r2SCAN+rVV10 gives an α-In2Se3-type Al2Te3 monolayer (homogeneous switching at fixed lattice constants, s = 0 with the fourfold metal on the lower side and the sixfold on the upper, s the path length over all atoms) (remark: not checked against measurements) an electrostatic potential jump across the slab at s = 0.28 Å, top minus bottom vacuum of -1.43 V, an electrostatic potential jump across the slab at s = 0.56 Å, top minus bottom vacuum of -1.38 V, an electrostatic potential jump across the slab at s = 0.84 Å, top minus bottom vacuum of -1.30 V, an electrostatic potential jump across the slab at s = 1.14 Å, top minus bottom vacuum of -1.17 V, an electrostatic potential jump across the slab at s = 1.44 Å, top minus bottom vacuum of -1.04 V and an electrostatic potential jump across the slab at s = 1.75 Å, top minus bottom vacuum of -0.86 V.